First-principles data

Q: What does r2SCAN+rVV10//rev-vdW-DF2 give for the reaction Ru(cymene)(tmm)* → Ru(tmm)* + cymene* on Ru(0001) precovered with 1.9 tmm per nm² (1.59 nm² cell, cymene: p-cymene, tmm: trimethylenemethane) (remark: the same calculation in rev-vdW-DF2 missed its lab check on clean surfaces' barriers; DFT didn't follow the whole path; it binds differently on the clean surface; the clean surface's value is doubtful)?
A: The transition-state destabilisation relative to the clean surface, both energies referenced to the gas (positive = less stable) is 1.61 eV.

Q: What does r2SCAN+rVV10//rev-vdW-DF2 give for the reaction H2O* + Cl* → HCl* + OH* on Mo(321) precovered with 7.2 Cl per nm² (1.11 nm² cell) (remark: the same calculation in rev-vdW-DF2 missed its lab check on clean surfaces' barriers; it binds differently on the clean surface)?
A: The transition-state destabilisation relative to the clean surface, both energies referenced to the gas (positive = less stable) is 0.72 eV.